Computed values

Calculations on gaseous ZnEtI (name: ethyliodozinc) with ωB97X-D3(BJ) yield a Zn Hirshfeld charge of 0.46 e, a total Hirshfeld charge of the C₂H₅ ligand of -0.19 e and an I Hirshfeld charge of -0.27 e.
With ωB97X-D3(BJ), we obtain for gaseous Zn(Me-amd)⁺ (singlet, cation of: (N,N'-dimethylacetamidinato)zinc) a Zn Hirshfeld charge of 0.85 e and a Hirshfeld charge on the N,N'-dimethylacetamidinato ligand of 0.15 e.
With ωB97X-D3(BJ), we obtain for gaseous ZnEtPh (name: ethyl(phenyl)zinc) a Zn Hirshfeld charge of 0.49 e, a total Hirshfeld charge of the C₂H₅ ligand of -0.23 e and a Hirshfeld charge on the phenyl ligand of -0.26 e.
Calculations on gaseous ZnClI⁻ (doublet, anion of: chloroiodozinc) with ωB97X-D3(BJ) yield a Zn Hirshfeld charge of 0.02 e, a Cl Hirshfeld charge of -0.50 e, an I Hirshfeld charge of -0.52 e, a Hirshfeld spin population ρ_spin(Zn) of 0.76, a Hirshfeld spin population ρ_spin(Cl) of 0.10 and a Hirshfeld spin population ρ_spin(I) of 0.15.
With ωB97X-D3(BJ), we obtain for gaseous ZnHCl (name: chlorohydridozinc) a Zn Hirshfeld charge of 0.45 e, a H Hirshfeld charge of -0.14 e and a Cl Hirshfeld charge of -0.32 e.
Calculations on gaseous Zn(nPr)⁺ (singlet, cation of: propylzinc) with ωB97X-D3(BJ) yield a Zn Hirshfeld charge of 0.77 e and a Hirshfeld charge on the propyl ligand of 0.23 e.
Calculations on gaseous ZnEt(NiPr2) (name: (diisopropylamido)(ethyl)zinc) with ωB97X-D3(BJ) yield a Zn Hirshfeld charge of 0.47 e, a total Hirshfeld charge of the C₂H₅ ligand of -0.23 e and a Hirshfeld charge on the diisopropylamido ligand of -0.24 e.
Calculations on gaseous Zn(NHMe)2⁻ (doublet, anion of: bis(methylamido)zinc) with ωB97X-D3(BJ) (remark: the ion is at best metastable) yield a Zn Hirshfeld charge of -0.01 e, a Hirshfeld charge on each methylamido ligand of -0.50 e, a Hirshfeld spin population ρ_spin(Zn) of 0.77 and a Hirshfeld spin population on each methylamido ligand of 0.13.
With ωB97X-D3(BJ), we obtain for gaseous ZnMe(NiPr2) (name: (diisopropylamido)(methyl)zinc) a Zn Hirshfeld charge of 0.47 e, a q_Hirshfeld(CH₃) of -0.23 e and a Hirshfeld charge on the diisopropylamido ligand of -0.24 e.
With ωB97X-D3(BJ), we obtain for gaseous ZnPh⁺ (singlet, cation of: phenylzinc) a Zn Hirshfeld charge of 0.84 e and a Hirshfeld charge on the phenyl ligand of 0.16 e.
Calculations on gaseous ZnH(iPr)⁺ (doublet, cation of: hydrido(isopropyl)zinc) with ωB97X-D3(BJ) yield a Zn Hirshfeld charge of 0.64 e, a Hirshfeld net atomic charge of the lone H substituent at the central Zn of -0.05 e, a net Hirshfeld charge on the isopropyl fragment of 0.41 e, a Hirshfeld spin population ρ_spin(Zn) of 0.16, a Hirshfeld spin density on the terminal H of the central Zn atom of 0.09 and a Hirshfeld spin population on the isopropyl ligand of 0.75.
With ωB97X-D3(BJ), we obtain for gaseous ZnMe(Me-amd)⁺ (doublet, cation of: (N,N'-dimethylacetamidinato)(methyl)zinc) a Zn Hirshfeld charge of 0.56 e, a q_Hirshfeld(CH₃) of -0.14 e, a Hirshfeld charge on the N,N'-dimethylacetamidinato ligand of 0.58 e, a Hirshfeld spin population ρ_spin(Zn) of 0.01, a Hirshfeld spin on the Me ligand of 0.00 and a Hirshfeld spin population on the N,N'-dimethylacetamidinato ligand of 0.99.